compound	system	theory	remark	result
amorphous In-Ga-O with In:Ga = 3:1	108 O atoms, defect-free, quenched sample 6	r2SCAN with semicore states	such values missed their lab check; a learned potential made the glass	average absolute nuclear quadrupole coupling constant C_Q of ¹⁷O across all sites 3.43 MHz; ¹⁷O QCC C_Q (mean magnitude over the 50 oxygen atoms coordinated to 3 metal centers) 4.78 MHz; ¹⁷O QCC C_Q (mean magnitude over the 57 oxygen atoms coordinated to 4 metal centers) 2.24 MHz
amorphous Ga-Zn oxide (Ga:Zn = 5:1)	102 O atoms, defect-free, quenched sample 6	LAK on r2SCAN geometries	such values missed their lab check; a learned potential made the glass	average absolute nuclear quadrupole coupling constant C_Q of ¹⁷O across all sites 4.82 MHz; ¹⁷O QCC C_Q (mean magnitude over the 93 oxygen atoms coordinated to 3 metal centers) 4.95 MHz; ¹⁷O QCC C_Q (mean magnitude over the 8 oxygen atoms coordinated to 4 metal centers) 3.17 MHz
amorphous In-Ga-O with In:Ga = 1:5	108 O atoms, defect-free, quenched sample 4	r2SCAN with semicore states	such values missed their lab check; a learned potential made the glass	average absolute nuclear quadrupole coupling constant C_Q of ¹⁷O across all sites 4.82 MHz; ¹⁷O QCC C_Q (mean magnitude over the 4 oxygen atoms coordinated to 2 metal centers) 5.96 MHz; ¹⁷O QCC C_Q (mean magnitude over the 91 oxygen atoms coordinated to 3 metal centers) 5.09 MHz; ¹⁷O QCC C_Q (mean magnitude over the 13 oxygen atoms coordinated to 4 metal centers) 2.58 MHz
amorphous In-Zn-O with In:Zn = 1:3	81 O atoms, defect-free, quenched sample 6	LAK on r2SCAN geometries	such values missed their lab check; a learned potential made the glass	average absolute nuclear quadrupole coupling constant C_Q of ¹⁷O across all sites 2.38 MHz; ¹⁷O QCC C_Q (mean magnitude over the 10 oxygen atoms coordinated to 3 metal centers) 3.42 MHz; ¹⁷O QCC C_Q (mean magnitude over the 71 oxygen atoms coordinated to 4 metal centers) 2.24 MHz